[r²SCAN+rVV10] otherwise H-terminated Si(001)-(2×1), reaction GeH3* + H* → GeH2* + H2(g) (elimination from an adsorbed fragment; the group's H leaves with the other site's H, and its Ge atom bonds to that site) at the two atoms of one dimer (Si-GeH3 and Si-H), 2.36 nm² simulation cell (remark: not checked against measurements; a lower path may exist; the saddle may be that of another motion): activation barrier = 2.81 eV, reverse barrier (from the adsorbed products) = 1.59 eV
[r²SCAN+rVV10] amorphous SiO2 with 4.1 OH per nm², carrying the product of O-H* + Mo(C6H6)2 → O-Mo(C6H6)(C6H6·H)*, reaction Mo(C6H6)(C6H6·H)* + H2 → MoH(C6H6)(C6H6·H)* + H* (with that H on an atom that held the fragment, and then MoC12H14 leaves to the gas), 1.45 nm² periodic slab model (remark: not checked against measurements; a lower path may exist; one patch of a glass that a learned potential made; the precursor's own reaction is doubtful; the slab has a lower form): activation barrier (from the adsorbed state) = 0.69 eV, transition-state energy (relative to the separated reactants) = 0.59 eV